First-principles data

boron monophosphide in P6$_{3}$/mmc, nanosheet, 2 ML | HSE06 hybrid DFT | ionization potential (IP) 5.49 eV